When a Zn atom (bonded to 4 O; 2.96 Å from the defect) at an O vacancy (charge 0; the missing O was bonded to 1 In and 3 Zn; nearest metals Zn at 1.7 Å, In at 2.4 Å, Zn at 2.4 Å, Zn at 2.7 Å and Zn at 3.0 Å) in amorphous indium-zinc oxide (1:2 In:Zn) is calculated with r²SCAN (remark: not checked against measurements; a learned potential made the glass; with the core hole its sign may differ), the initial-state Zn 1s core-level shift (CLS) from the mean Zn binding energy in the defect-free film is 0.22 eV and the initial-state Zn 1s core-level binding energy shift relative to the same atom in the defect-free structure is 0.16 eV.
When a Zn atom (bonded to 3 O; to 4 O without the defect; 1.70 Å from the defect) at an O vacancy (charge 0; the missing O was bonded to 1 In and 3 Zn; nearest metals Zn at 1.7 Å, Zn at 1.7 Å, Zn at 1.7 Å, In at 2.5 Å and In at 3.4 Å) in amorphous In-Zn oxide (In:Zn = 1:5) is calculated with r²SCAN (remark: not checked against measurements; a learned potential made the glass; with the core hole its sign may differ), the initial-state Zn 1s core-level shift (CLS) from the mean Zn binding energy in the defect-free film is 0.78 eV and the initial-state Zn 1s core-level binding energy shift relative to the same atom in the defect-free structure is 0.95 eV.